{"formula": "amorphous oxide with a metal composition of In:Ga:Zn = 5:1:6", "case": "O atom (neighbours Zn at 1.90 Å (which has 3 O), Zn at 1.90 Å (4 O), In at 2.06 Å (6 O); 3.2 Å from the defect) at an O vacancy with one H 3.2 Å away (charge -1; as H on metal; the missing O was bonded to 1 In, 1 Ga and 1 Zn; the metals nearest to the vacant site are In at 1.7 Å, In at 2.0 Å, In at 2.3 Å, Zn at 2.3 Å and Zn at 3.7 Å)", "xc": "r²SCAN", "remark": "not checked against measurements; a learned potential made the glass; the structure isn't a minimum in HSE06; metals trap two of the electrons, and in HSE06 such forms are almost never as stable as charge +1; without the cell's charged background, about 0.2 eV higher per unit of positive charge; with the core hole its sign may differ", "initial-state O 1s core-level binding energy shift relative to the O average in the defect-free film [eV]": -0.38, "initial-state O 1s core-level binding energy shift relative to the same atom in the defect-free structure [eV]": -0.56}